Relaxed structures from a DFT study of these cases:
- a 2-atom Fe cluster on monolayer MoTe2
- a single Fe adatom on monolayer MoTe2
- a 3-atom Fe cluster on monolayer MoTe2
- a 4-atom Fe cluster on monolayer MoTe2
- a 5-atom Fe cluster on monolayer MoTe2
- a 6-atom Fe cluster on monolayer MoTe2

They can include metastable forms and reference structures, such as a clean host or a free molecule. Learned potentials proposed many of the starting structures, and made any amorphous part.

A slab (Fe3Mo16Te32, net moment 8 μB), relaxed in rev-vdW-DF2:
51
Lattice="14.1524 0 0 7.0762 12.2564 0 0 0 22.0907" pbc="T T F"
Te 7.077 4.059 1.949
Te 12.392 7.15 1.949
Te 8.853 7.155 1.931
Te 1.77 1.039 1.979
Te 5.3 1.044 1.98
Te 8.851 1.011 1.969
Te 12.374 1.008 1.983
Te 10.615 4.073 1.963
Te 14.153 4.069 1.956
Te 15.946 7.134 2.036
Te 7.073 10.216 1.96
Te 10.61 10.224 1.983
Te 14.151 10.221 1.958
Te 17.69 10.21 1.97
Te 3.538 4.138 2.071
Te 5.281 7.128 2.064
Mo 3.535 0.019 3.79
Mo 7.072 0.003 3.775
Mo 5.351 3.072 3.811
Mo 8.837 3.055 3.775
Mo 12.391 3.064 3.778
Mo 15.877 3.067 3.807
Mo 7.157 6.073 3.755
Mo 10.613 6.138 3.751
Mo 14.114 6.084 3.772
Mo 8.829 9.18 3.775
Mo 12.395 9.187 3.773
Mo 15.916 9.23 3.784
Mo 19.462 9.245 3.797
Mo 7.084 12.249 3.78
Mo 17.676 12.238 3.791
Mo 17.665 6.153 3.92
Te 1.755 1.01 5.605
Te 5.319 1.01 5.601
Te 8.842 1.022 5.593
Te 12.378 1.019 5.583
Te 7.109 4.081 5.619
Te 10.613 4.088 5.567
Te 14.124 4.078 5.624
Te 8.881 7.14 5.586
Te 12.353 7.142 5.578
Te 5.496 7.207 5.62
Te 15.764 7.227 5.636
Te 7.096 10.234 5.607
Te 10.611 10.209 5.576
Te 14.132 10.239 5.592
Te 17.682 10.185 5.645
Te 3.533 3.984 5.677
Fe 17.696 6.234 6.815
Fe 17.287 8.208 7.776
Fe 4.97 7.108 8.294

A slab (Fe3Mo16Te32, net moment 6 μB), relaxed in PBEsol:
51
Lattice="13.9651 0 0 6.9826 12.0942 0 0 0 21.7983" pbc="T T F"
Te 7.046 4.063 1.837
Te 13.902 4.062 1.837
Te 8.732 1.033 1.911
Te 12.215 1.033 1.91
Te 10.474 4.035 1.907
Te 8.728 7.049 1.906
Te 12.22 7.049 1.906
Te 5.258 7.063 1.881
Te 15.69 7.063 1.881
Te 10.474 9.992 1.87
Te 6.994 10.071 1.908
Te 13.954 10.07 1.906
Te 17.457 10.067 1.897
Te 1.635 0.936 1.964
Te 5.347 0.937 1.963
Te 3.492 4.093 1.99
Fe 3.491 1.92 3.186
Mo 10.474 0.008 3.678
Mo 8.724 3.067 3.726
Mo 12.224 3.067 3.726
Mo 6.986 6.023 3.704
Mo 10.474 6.042 3.709
Mo 13.962 6.023 3.703
Mo 17.457 6.167 3.704
Mo 8.718 9.046 3.725
Mo 12.231 9.046 3.724
Mo 5.263 9.062 3.697
Mo 15.685 9.062 3.697
Mo 5.505 3.159 3.786
Mo 15.443 3.16 3.786
Mo 14.065 12.033 3.754
Mo 20.846 12.035 3.755
Mo 10.474 11.771 3.854
Fe 3.491 1.966 5.282
Te 8.821 1.024 5.519
Te 12.125 1.024 5.521
Te 10.474 4.05 5.531
Te 8.709 7.013 5.51
Te 12.239 7.014 5.509
Te 5.26 7.09 5.516
Te 15.688 7.09 5.515
Te 6.969 10.038 5.545
Te 13.979 10.038 5.546
Te 17.456 10.072 5.476
Te 3.491 4.308 5.633
Te 7.095 4.124 5.657
Te 13.853 4.125 5.657
Te 10.474 9.715 5.695
Te 1.312 1.06 5.799
Te 5.67 1.058 5.798
Fe 10.472 12.051 6.347

A slab (Fe3Mo16Te32, net moment 6 μB), relaxed in rev-vdW-DF2:
51
Lattice="14.1524 0 0 7.0762 12.2564 0 0 0 22.0907" pbc="T T F"
Te 7.137 4.115 1.882
Te 14.092 4.114 1.882
Te 8.843 7.141 1.945
Te 12.386 7.14 1.944
Te 5.325 7.158 1.928
Te 15.904 7.158 1.928
Te 10.615 10.12 1.908
Te 17.691 10.204 1.942
Te 1.661 0.95 2.008
Te 5.416 0.952 2.005
Te 8.85 1.043 1.954
Te 12.38 1.043 1.956
Te 3.538 4.146 2.031
Te 10.614 4.087 1.953
Te 7.085 10.209 1.956
Te 14.144 10.209 1.955
Fe 3.538 1.948 3.241
Mo 10.614 0.01 3.731
Mo 5.332 9.184 3.749
Mo 15.897 9.184 3.749
Mo 8.839 3.103 3.775
Mo 12.39 3.104 3.775
Mo 5.573 3.201 3.835
Mo 15.656 3.201 3.835
Mo 7.08 6.104 3.753
Mo 10.615 6.125 3.755
Mo 14.148 6.104 3.752
Mo 17.691 6.244 3.758
Mo 8.837 9.162 3.771
Mo 12.392 9.161 3.77
Mo 14.25 12.205 3.807
Mo 21.131 12.204 3.809
Mo 10.618 11.933 3.886
Fe 3.537 1.99 5.35
Te 17.691 10.207 5.534
Te 8.938 1.036 5.578
Te 12.289 1.037 5.578
Te 10.614 4.105 5.581
Te 8.826 7.106 5.563
Te 12.403 7.106 5.563
Te 5.331 7.185 5.572
Te 15.898 7.185 5.571
Te 7.065 10.174 5.599
Te 14.164 10.175 5.597
Te 7.186 4.179 5.711
Te 14.042 4.179 5.711
Te 3.538 4.358 5.7
Te 10.615 9.851 5.742
Te 1.333 1.084 5.88
Te 5.741 1.082 5.876
Fe 10.612 12.208 6.394

A slab (Fe4Mo16Te32, net moment 12 μB), relaxed in r2SCAN+rVV10:
52
Lattice="14.1584 0 0 7.0792 12.2615 0 0 0 22.1" pbc="T T F"
Te 8.834 1.02 1.938
Te 1.786 1.036 1.975
Te 5.32 1.018 1.993
Te 3.527 4.084 1.999
Te 7.084 4.084 1.996
Te 5.305 7.15 2.001
Te 15.919 7.146 1.998
Te 8.845 7.157 1.964
Te 12.4 7.157 1.984
Te 7.082 10.206 1.961
Te 10.623 10.221 1.987
Te 14.16 10.231 1.995
Te 17.695 10.221 1.991
Te 12.384 1.04 2.078
Te 10.634 4.074 2.072
Te 14.129 4.073 2.057
Mo 3.537 0.005 3.78
Mo 7.109 0.022 3.785
Mo 10.52 0.009 3.786
Mo 1.776 3.045 3.809
Mo 8.818 2.98 3.789
Mo 5.302 3.061 3.781
Mo 7.097 6.148 3.785
Mo 14.147 6.149 3.807
Mo 17.689 6.127 3.795
Mo 10.611 6.208 3.779
Mo 5.327 9.203 3.784
Mo 8.84 9.188 3.768
Mo 12.391 9.196 3.782
Mo 15.924 9.194 3.784
Mo 7.16 12.215 3.771
Mo 12.405 3.078 3.9
Te 12.412 0.862 5.558
Te 1.789 1.004 5.602
Te 5.31 1.016 5.573
Te 3.559 4.083 5.588
Te 7.064 4.084 5.572
Te 10.502 4.165 5.592
Te 5.313 7.155 5.574
Te 8.838 7.185 5.588
Te 12.382 7.179 5.599
Te 15.934 7.173 5.59
Te 7.101 10.193 5.583
Te 10.617 10.219 5.562
Te 14.154 10.226 5.572
Te 17.689 10.208 5.573
Te 8.86 1.032 5.667
Te 14.244 4.14 5.654
Fe 12.33 3.021 6.942
Fe 10.199 2.512 7.741
Fe 12.014 1.093 8.094
Fe 11.926 3.127 9.193

A slab (Fe4Mo16Te32, net moment 14 μB), relaxed in r2SCAN+rVV10:
52
Lattice="14.1584 0 0 7.0792 12.2615 0 0 0 22.1" pbc="T T F"
Te 8.897 1.05 1.946
Te 5.26 1.055 1.94
Te 12.384 7.099 1.943
Te 15.932 7.093 1.938
Te 10.57 10.241 1.944
Te 17.747 10.246 1.943
Te 1.774 1.021 2.048
Te 12.385 1.02 2.045
Te 3.548 4.092 2.021
Te 7.078 4.079 2.027
Te 10.613 4.089 2.024
Te 14.16 4.091 2.049
Te 5.302 7.155 2.028
Te 8.855 7.156 2.024
Te 7.078 10.212 2.023
Te 14.164 10.221 1.987
Mo 7.07 0.186 3.709
Mo 12.236 9.108 3.708
Mo 16.087 9.095 3.707
Mo 5.301 3.046 3.81
Mo 8.852 3.048 3.809
Mo 1.79 3.077 3.827
Mo 12.372 3.072 3.827
Mo 7.08 6.131 3.809
Mo 10.635 6.135 3.809
Mo 17.675 6.133 3.81
Mo 14.158 6.185 3.808
Mo 8.86 9.208 3.809
Mo 19.454 9.209 3.808
Mo 7.077 12.244 3.826
Mo 10.664 12.235 3.809
Mo 17.658 12.237 3.811
Te 14.166 10.218 5.175
Te 1.785 1.013 5.598
Te 5.325 1.003 5.647
Te 8.832 1.004 5.645
Te 12.373 1.012 5.602
Te 3.555 4.097 5.618
Te 7.077 4.089 5.603
Te 10.604 4.095 5.612
Te 14.159 4.106 5.597
Te 5.31 7.15 5.602
Te 8.848 7.152 5.604
Te 12.395 7.181 5.645
Te 15.92 7.179 5.646
Te 7.078 10.201 5.611
Te 10.645 10.21 5.642
Te 17.672 10.212 5.645
Fe 12.943 9.542 7.36
Fe 15.361 9.541 7.378
Fe 14.158 11.633 7.352
Fe 14.137 10.253 9.201

A slab (Fe4Mo16Te32, net moment 12 μB), relaxed in r2SCAN+rVV10:
52
Lattice="14.1584 0 0 7.0792 12.2615 0 0 0 22.1" pbc="T T F"
Te 1.771 1.009 1.964
Te 5.312 1.02 1.974
Te 8.848 1.022 1.977
Te 12.393 1.047 2.021
Te 3.548 4.093 1.965
Te 7.083 4.085 1.978
Te 10.623 4.085 2.013
Te 12.408 7.144 2.039
Te 15.903 7.137 2.046
Te 5.3 7.157 1.984
Te 8.849 7.154 1.975
Te 7.076 10.226 1.994
Te 10.627 10.209 1.977
Te 14.158 10.218 1.976
Te 17.692 10.226 1.987
Te 14.151 4.102 2.087
Mo 0.027 0.006 3.792
Mo 10.599 0.005 3.785
Mo 1.843 3.02 3.777
Mo 8.835 3.048 3.782
Mo 5.305 3.068 3.767
Mo 12.345 3.063 3.842
Mo 3.564 6.103 3.794
Mo 7.077 6.136 3.771
Mo 10.595 6.135 3.789
Mo 8.852 9.194 3.776
Mo 12.4 9.223 3.787
Mo 15.915 9.229 3.785
Mo 19.46 9.2 3.785
Mo 10.616 12.255 3.765
Mo 14.159 12.259 3.775
Mo 14.144 6.16 3.871
Te 1.806 0.992 5.592
Te 5.31 1.02 5.557
Te 8.829 1.016 5.587
Te 12.38 0.959 5.603
Te 14.26 3.979 5.645
Te 3.571 4.073 5.595
Te 7.06 4.086 5.564
Te 10.547 4.126 5.624
Te 5.328 7.153 5.58
Te 8.816 7.166 5.573
Te 16.016 7.207 5.617
Te 7.085 10.209 5.575
Te 10.614 10.234 5.571
Te 14.156 10.237 5.593
Te 17.695 10.227 5.58
Te 12.278 7.203 5.659
Fe 14.148 6.107 6.956
Fe 12.277 3.047 7.238
Fe 12.098 5.324 7.777
Fe 13.957 4.268 8.396

A slab (Fe4Mo16Te32, net moment 12 μB), relaxed in r2SCAN+rVV10:
52
Lattice="14.1584 0 0 7.0792 12.2615 0 0 0 22.1" pbc="T T F"
Te 10.614 4.078 1.94
Te 1.769 1.019 1.963
Te 5.312 1.024 1.98
Te 8.85 1.032 1.991
Te 12.385 1.027 1.988
Te 3.547 4.094 1.981
Te 7.09 4.084 1.993
Te 5.3 7.146 1.992
Te 8.852 7.145 1.99
Te 7.074 10.216 2.005
Te 10.612 10.224 1.961
Te 14.176 10.224 1.972
Te 17.689 10.208 1.995
Te 14.156 4.114 2.074
Te 12.406 7.135 2.083
Te 15.899 7.134 2.062
Mo 0.015 0.017 3.783
Mo 1.831 3.024 3.78
Mo 5.308 3.067 3.779
Mo 8.882 3.082 3.78
Mo 12.305 3.073 3.788
Mo 10.578 6.046 3.79
Mo 3.556 6.112 3.806
Mo 7.074 6.131 3.781
Mo 8.868 9.2 3.783
Mo 15.914 9.218 3.808
Mo 19.455 9.184 3.792
Mo 12.392 9.285 3.773
Mo 10.608 12.258 3.765
Mo 14.159 12.255 3.777
Mo 17.695 12.257 3.778
Mo 14.177 6.139 3.911
Te 1.791 0.997 5.587
Te 5.309 1.02 5.561
Te 8.844 1.026 5.569
Te 12.374 1.009 5.578
Te 14.166 3.939 5.601
Te 3.561 4.071 5.599
Te 7.084 4.08 5.57
Te 5.331 7.147 5.594
Te 8.832 7.148 5.577
Te 12.257 7.256 5.575
Te 7.081 10.22 5.566
Te 14.155 10.245 5.604
Te 17.705 10.239 5.589
Te 10.61 10.25 5.581
Te 10.633 4.086 5.666
Te 16.026 7.206 5.657
Fe 14.097 6.108 6.908
Fe 12.674 4.479 7.791
Fe 12.284 6.754 8.109
Fe 14.095 5.749 9.157

A slab (Fe4Mo16Te32, net moment 12 μB), relaxed in r2SCAN+rVV10:
52
Lattice="14.1584 0 0 7.0792 12.2615 0 0 0 22.1" pbc="T T F"
Te 7.231 4.161 1.74
Te 10.63 10.049 1.74
Te 12.368 1.003 1.945
Te 10.674 4.055 1.918
Te 14.179 4.076 1.9
Te 8.876 7.136 1.874
Te 12.444 7.121 1.917
Te 5.298 7.167 1.888
Te 15.934 7.181 1.945
Te 7.061 10.221 1.887
Te 1.77 1.015 2.004
Te 8.749 1.022 2.032
Te 3.546 4.09 2.004
Te 17.652 10.245 1.955
Te 14.107 10.308 2.034
Te 5.246 1.059 2.152
Mo 12.442 3.06 3.737
Mo 8.852 3.157 3.719
Mo 5.602 3.366 3.67
Mo 7.093 6.13 3.655
Mo 10.654 6.111 3.682
Mo 14.19 6.088 3.737
Mo 3.568 6.173 3.72
Mo 12.31 9.146 3.719
Mo 8.855 9.185 3.655
Mo 19.466 9.197 3.704
Mo 10.503 11.858 3.67
Mo 7.056 12.215 3.719
Mo 10.594 0.011 3.757
Mo 15.819 3.128 3.811
Mo 15.906 9.212 3.757
Mo 6.979 0.063 3.9
Fe 3.817 1.883 4.357
Te 8.854 7.149 5.44
Te 12.399 1.006 5.527
Te 10.675 4.106 5.502
Te 12.401 7.094 5.503
Te 5.35 7.169 5.493
Te 15.947 7.152 5.527
Te 7.084 10.175 5.493
Te 17.696 10.219 5.531
Te 1.739 0.94 5.584
Te 8.884 1.138 5.589
Te 14.117 4.111 5.618
Te 3.595 4.154 5.584
Te 7.271 4.244 5.627
Te 10.578 9.973 5.626
Te 14.074 10.134 5.587
Fe 4.32 0.137 6.063
Fe 5.579 2.32 6.062
Fe 6.626 0.265 6.536
Te 5.072 1.156 8.341

A slab (Fe4Mo16Te32, net moment 10 μB), relaxed in PBEsol:
52
Lattice="13.9651 0 0 6.9826 12.0942 0 0 0 21.7983" pbc="T T F"
Te 1.744 0.946 1.841
Te 3.54 4.065 1.848
Te 5.264 0.993 1.894
Te 8.751 0.997 1.927
Te 7.011 4.041 1.889
Te 8.701 7.069 1.888
Te 10.481 10.047 1.889
Te 13.988 10.066 1.925
Te 12.206 1.072 2.016
Te 10.5 4.024 1.972
Te 13.97 4.028 2.034
Te 12.238 7.033 1.97
Te 15.652 7.038 2.016
Te 5.195 7.071 1.954
Te 6.945 10.107 1.952
Te 17.434 10.093 1.977
Mo 1.92 2.915 3.638
Mo 5.252 3.039 3.673
Mo 8.701 2.998 3.724
Mo 6.979 6.05 3.711
Mo 10.417 6.08 3.713
Mo 8.721 9.072 3.709
Mo 12.232 9.101 3.721
Mo 10.468 12.074 3.671
Mo 13.985 12.083 3.722
Mo 0.035 0.045 3.751
Mo 10.451 0.018 3.784
Mo 12.195 3.063 3.846
Mo 3.469 6.001 3.758
Mo 13.921 6.053 3.845
Mo 15.685 9.083 3.784
Mo 19.178 9.084 3.765
Te 1.822 0.968 5.531
Te 5.234 1.009 5.473
Te 14.257 3.867 5.494
Te 3.557 3.982 5.531
Te 6.954 4.027 5.511
Te 5.235 7.039 5.535
Te 8.675 7.087 5.526
Te 6.994 10.092 5.531
Te 10.465 10.102 5.505
Te 8.696 1.016 5.566
Te 12.225 0.989 5.645
Te 10.325 4.115 5.595
Te 12.069 7.141 5.596
Te 15.728 7.062 5.639
Te 13.941 10.102 5.565
Te 17.445 10.087 5.58
Fe 12.331 3.312 6.802
Fe 13.751 5.797 6.831
Fe 11.659 5.35 7.607
Fe 13.401 4.313 8.551

A slab (Fe4Mo16Te32, net moment 10 μB), relaxed in rev-vdW-DF2:
52
Lattice="14.1524 0 0 7.0762 12.2564 0 0 0 22.0907" pbc="T T F"
Te 1.766 0.963 1.896
Te 5.332 1.006 1.941
Te 3.594 4.116 1.886
Te 7.105 4.095 1.934
Te 8.82 7.167 1.936
Te 10.618 10.186 1.935
Te 8.867 1.008 1.969
Te 10.638 4.083 2.012
Te 12.399 7.133 2.016
Te 5.266 7.168 1.996
Te 7.043 10.241 1.999
Te 14.172 10.2 1.971
Te 17.667 10.225 2.022
Te 12.37 1.077 2.058
Te 14.16 4.083 2.067
Te 15.862 7.129 2.06
Mo 1.949 2.973 3.686
Mo 5.323 3.08 3.725
Mo 10.609 12.234 3.728
Mo 0.026 0.04 3.809
Mo 10.591 0.016 3.833
Mo 8.824 3.038 3.77
Mo 3.52 6.075 3.8
Mo 7.072 6.133 3.761
Mo 10.559 6.159 3.765
Mo 8.841 9.196 3.765
Mo 12.39 9.23 3.774
Mo 15.894 9.202 3.834
Mo 19.437 9.206 3.815
Mo 14.172 12.245 3.774
Mo 12.357 3.099 3.889
Mo 14.105 6.128 3.893
Te 5.306 1.022 5.532
Te 14.428 3.921 5.55
Te 1.842 0.992 5.585
Te 8.814 1.03 5.62
Te 3.609 4.041 5.586
Te 7.054 4.082 5.563
Te 10.474 4.169 5.648
Te 5.301 7.133 5.588
Te 8.792 7.179 5.584
Te 12.245 7.23 5.649
Te 7.086 10.224 5.594
Te 10.605 10.238 5.57
Te 14.13 10.236 5.622
Te 17.677 10.22 5.636
Te 12.385 1.01 5.692
Te 15.936 7.15 5.702
Fe 12.498 3.402 6.945
Fe 13.955 5.877 6.897
Fe 11.848 5.443 7.74
Fe 13.637 4.445 8.681

A slab (Fe4Mo16Te32, net moment 10 μB), relaxed in PBEsol:
52
Lattice="13.9651 0 0 6.9826 12.0942 0 0 0 21.7983" pbc="T T F"
Te 1.741 1.014 1.907
Te 5.244 1.012 1.93
Te 8.73 1.016 1.925
Te 12.218 1.007 1.915
Te 3.499 4.038 1.917
Te 6.993 4.027 1.937
Te 10.464 4.023 1.911
Te 5.219 7.046 1.942
Te 8.721 7.055 1.908
Te 6.98 10.075 1.942
Te 10.469 10.079 1.898
Te 13.985 10.085 1.909
Te 17.443 10.065 1.94
Te 13.971 4.07 2.001
Te 12.25 7.037 2.021
Te 15.684 7.037 1.993
Mo 10.473 0.003 3.724
Mo 13.968 0.017 3.729
Mo 1.804 3.006 3.729
Mo 5.232 3.035 3.732
Mo 8.743 3.019 3.744
Mo 12.173 3.01 3.723
Mo 10.41 6.005 3.729
Mo 6.991 6.054 3.729
Mo 8.748 9.059 3.728
Mo 19.193 9.063 3.741
Mo 12.231 9.161 3.72
Mo 10.458 12.085 3.709
Mo 13.98 12.085 3.729
Mo 3.491 6.011 3.756
Mo 14.001 6.051 3.849
Mo 15.683 9.086 3.757
Te 1.764 0.988 5.533
Te 5.234 1.004 5.512
Te 8.727 1.001 5.538
Te 12.208 0.996 5.532
Te 6.981 4.03 5.531
Te 5.252 7.046 5.54
Te 8.709 7.056 5.547
Te 12.09 7.154 5.518
Te 6.99 10.081 5.523
Te 10.464 10.108 5.535
Te 17.46 10.097 5.538
Te 13.976 3.877 5.593
Te 3.506 4.014 5.572
Te 10.49 4.038 5.58
Te 15.809 7.11 5.644
Te 13.96 10.101 5.569
Fe 13.919 6.022 6.721
Fe 12.321 4.476 7.621
Fe 12.129 6.629 8.052
Fe 13.936 5.522 8.873

A slab (Fe4Mo16Te32, net moment 10 μB), relaxed in rev-vdW-DF2:
52
Lattice="14.1524 0 0 7.0762 12.2564 0 0 0 22.0907" pbc="T T F"
Te 10.61 10.215 1.943
Te 1.765 1.027 1.952
Te 5.313 1.025 1.977
Te 8.846 1.028 1.97
Te 12.383 1.02 1.958
Te 3.546 4.091 1.963
Te 7.084 4.082 1.982
Te 10.603 4.078 1.958
Te 14.157 4.122 2.043
Te 5.292 7.142 1.985
Te 8.839 7.149 1.953
Te 15.899 7.134 2.034
Te 7.074 10.21 1.985
Te 14.171 10.221 1.954
Te 17.68 10.201 1.983
Te 12.412 7.131 2.063
Mo 10.614 0.003 3.775
Mo 14.156 0.015 3.779
Mo 1.826 3.047 3.779
Mo 5.302 3.076 3.785
Mo 8.856 3.058 3.794
Mo 12.337 3.05 3.772
Mo 3.54 6.093 3.805
Mo 7.084 6.136 3.78
Mo 10.551 6.088 3.781
Mo 8.864 9.181 3.778
Mo 15.895 9.209 3.805
Mo 19.451 9.185 3.791
Mo 12.395 9.279 3.769
Mo 10.598 12.247 3.762
Mo 14.167 12.247 3.781
Mo 14.194 6.134 3.896
Te 1.786 1.003 5.59
Te 5.304 1.017 5.571
Te 8.845 1.015 5.595
Te 12.373 1.008 5.588
Te 14.158 3.937 5.65
Te 3.55 4.069 5.628
Te 7.075 4.085 5.59
Te 10.629 4.088 5.632
Te 5.323 7.141 5.597
Te 8.825 7.151 5.604
Te 12.262 7.244 5.576
Te 7.083 10.216 5.58
Te 10.605 10.241 5.591
Te 14.148 10.235 5.624
Te 17.694 10.233 5.594
Te 16.021 7.206 5.698
Fe 14.117 6.105 6.793
Fe 12.484 4.596 7.741
Fe 12.377 6.776 8.172
Fe 14.174 5.594 8.969

A slab (Fe5Mo16Te32, net moment 16 μB), relaxed in r2SCAN+rVV10:
53
Lattice="14.1584 0 0 7.0792 12.2615 0 0 0 22.1" pbc="T T F"
Te 12.389 7.149 1.933
Te 1.799 1.01 2.044
Te 8.819 1.012 2.044
Te 12.389 1.013 1.959
Te 3.559 4.081 1.987
Te 7.061 4.082 1.987
Te 10.613 4.088 1.972
Te 14.163 4.088 1.973
Te 5.311 7.155 1.98
Te 8.844 7.157 1.981
Te 15.933 7.158 1.98
Te 7.076 10.21 1.973
Te 17.701 10.209 1.974
Te 10.614 10.251 2.047
Te 14.163 10.251 2.05
Te 5.309 1.009 2.089
Mo 5.31 3.091 3.822
Mo 8.839 3.113 3.782
Mo 12.388 3.054 3.763
Mo 15.939 3.114 3.781
Mo 3.545 6.126 3.773
Mo 7.074 6.125 3.775
Mo 10.637 6.14 3.759
Mo 14.142 6.142 3.759
Mo 12.386 9.13 3.76
Mo 5.31 9.198 3.78
Mo 8.813 9.187 3.793
Mo 15.966 9.185 3.793
Mo 17.735 12.235 3.773
Mo 21.2 12.235 3.774
Mo 3.551 0.007 3.874
Mo 7.068 0.01 3.875
Te 12.388 1.026 5.576
Te 1.661 1.078 5.562
Te 8.958 1.078 5.564
Te 3.528 4.121 5.602
Te 7.09 4.12 5.603
Te 10.638 4.112 5.561
Te 14.14 4.112 5.56
Te 8.846 7.128 5.568
Te 12.389 7.125 5.582
Te 15.933 7.127 5.569
Te 5.309 7.152 5.569
Te 10.619 10.096 5.607
Te 14.157 10.097 5.604
Te 7.063 10.211 5.592
Te 17.716 10.211 5.591
Te 5.308 1.12 5.796
Fe 10.464 12.245 7.105
Fe 14.312 12.244 7.104
Fe 11.218 10.282 8.18
Fe 13.558 10.28 8.177
Fe 5.309 0.074 8.414

A slab (Fe5Mo16Te32, net moment 16 μB), relaxed in r2SCAN+rVV10:
53
Lattice="14.1584 0 0 7.0792 12.2615 0 0 0 22.1" pbc="T T F"
Te 1.775 1.015 2.012
Te 5.317 1.02 2.035
Te 8.841 1.021 2.034
Te 12.384 1.016 2.01
Te 3.538 4.083 1.987
Te 7.08 4.093 1.98
Te 10.62 4.084 1.986
Te 14.158 4.079 2.009
Te 12.389 7.132 1.954
Te 15.928 7.132 1.952
Te 5.308 7.166 1.991
Te 8.851 7.165 1.991
Te 7.079 10.218 2.001
Te 10.6 10.238 1.985
Te 14.158 10.239 2.049
Te 17.717 10.236 1.988
Mo 7.08 0.048 3.845
Mo 1.781 3.063 3.798
Mo 5.315 3.096 3.785
Mo 8.844 3.096 3.785
Mo 12.377 3.062 3.798
Mo 7.079 6.131 3.779
Mo 10.629 6.132 3.772
Mo 14.16 6.147 3.781
Mo 17.687 6.131 3.771
Mo 12.326 9.144 3.757
Mo 15.987 9.141 3.757
Mo 5.312 9.202 3.795
Mo 8.848 9.203 3.793
Mo 7.078 12.255 3.802
Mo 10.618 12.255 3.819
Mo 17.699 12.258 3.818
Te 1.755 1.024 5.601
Te 12.403 1.025 5.601
Te 5.256 1.077 5.636
Te 8.904 1.079 5.635
Te 3.539 4.111 5.584
Te 7.079 4.11 5.59
Te 10.619 4.111 5.584
Te 14.158 4.097 5.577
Te 5.308 7.144 5.573
Te 8.849 7.144 5.572
Te 12.383 7.14 5.589
Te 15.935 7.139 5.59
Te 14.158 10.067 5.564
Te 7.08 10.211 5.595
Te 10.641 10.204 5.604
Te 17.675 10.205 5.602
Fe 14.162 12.103 7.035
Fe 12.322 10.846 7.79
Fe 15.989 10.821 7.788
Fe 14.147 9.383 8.079
Fe 14.16 11.421 9.238

A slab (Fe5Mo16Te32, net moment 14 μB), relaxed in PBEsol:
53
Lattice="13.9651 0 0 6.9826 12.0942 0 0 0 21.7983" pbc="T T F"
Te 12.22 1.002 1.908
Te 3.499 4.024 1.909
Te 6.975 4.024 1.909
Te 10.469 4.028 1.917
Te 13.97 4.028 1.917
Te 5.237 7.056 1.907
Te 8.727 7.059 1.908
Te 12.22 7.06 1.89
Te 15.712 7.059 1.908
Te 6.977 10.076 1.896
Te 17.462 10.076 1.896
Te 1.786 0.989 1.992
Te 8.688 0.989 1.992
Te 10.469 10.118 1.99
Te 13.97 10.118 1.99
Te 5.237 0.977 2.065
Mo 12.219 3.016 3.72
Mo 8.713 3.063 3.732
Mo 15.726 3.063 3.732
Mo 3.493 6.038 3.708
Mo 6.981 6.038 3.708
Mo 10.484 6.055 3.709
Mo 13.955 6.055 3.709
Mo 12.219 9.033 3.724
Mo 8.68 9.065 3.723
Mo 15.759 9.065 3.723
Mo 19.202 9.078 3.713
Mo 17.482 12.059 3.721
Mo 20.922 12.059 3.721
Mo 5.237 3.084 3.752
Mo 10.456 12.078 3.856
Mo 13.983 12.078 3.857
Te 12.22 1.002 5.527
Te 10.487 4.056 5.522
Te 13.952 4.056 5.522
Te 8.713 7.035 5.513
Te 12.22 7.026 5.533
Te 15.726 7.035 5.513
Te 5.237 7.058 5.506
Te 6.962 10.066 5.545
Te 17.476 10.066 5.545
Te 1.604 1.075 5.571
Te 8.87 1.075 5.571
Te 3.478 4.074 5.555
Te 6.996 4.074 5.555
Te 10.453 9.932 5.59
Te 13.986 9.932 5.589
Te 5.237 1.152 5.671
Fe 3.42 0.008 6.871
Fe 7.054 0.009 6.871
Fe 11.079 10.333 8.084
Fe 13.361 10.333 8.084
Fe 5.237 0.23 8.281

A slab (Fe5Mo16Te32, net moment 14 μB), relaxed in rev-vdW-DF2:
53
Lattice="14.1524 0 0 7.0762 12.2564 0 0 0 22.0907" pbc="T T F"
Te 12.383 7.153 1.935
Te 7.07 10.212 1.944
Te 17.697 10.212 1.944
Te 1.806 1.004 2.034
Te 8.809 1.004 2.034
Te 12.383 1.014 1.956
Te 3.543 4.082 1.951
Te 7.071 4.082 1.951
Te 10.61 4.082 1.961
Te 14.156 4.082 1.961
Te 5.307 7.152 1.953
Te 8.844 7.153 1.952
Te 15.922 7.153 1.952
Te 10.611 10.248 2.032
Te 14.155 10.248 2.032
Te 5.307 0.994 2.102
Mo 5.307 3.127 3.796
Mo 8.83 3.104 3.782
Mo 12.383 3.056 3.772
Mo 15.937 3.104 3.781
Mo 3.539 6.121 3.759
Mo 7.075 6.121 3.759
Mo 10.624 6.135 3.76
Mo 14.143 6.135 3.76
Mo 8.798 9.187 3.774
Mo 12.383 9.152 3.775
Mo 15.969 9.187 3.774
Mo 19.46 9.2 3.767
Mo 17.715 12.223 3.775
Mo 21.204 12.223 3.775
Mo 10.599 12.24 3.9
Mo 14.167 12.24 3.9
Te 12.383 1.016 5.586
Te 1.64 1.084 5.626
Te 8.974 1.084 5.626
Te 3.527 4.127 5.609
Te 7.088 4.127 5.609
Te 10.627 4.108 5.58
Te 14.14 4.108 5.58
Te 8.832 7.13 5.572
Te 12.383 7.117 5.589
Te 15.935 7.13 5.572
Te 5.307 7.152 5.564
Te 10.596 10.075 5.646
Te 14.171 10.076 5.646
Te 7.058 10.201 5.603
Te 17.709 10.201 5.603
Te 5.307 1.164 5.723
Fe 3.479 0.012 6.971
Fe 7.136 0.012 6.971
Fe 11.231 10.484 8.193
Fe 13.536 10.485 8.193
Fe 5.307 0.235 8.401
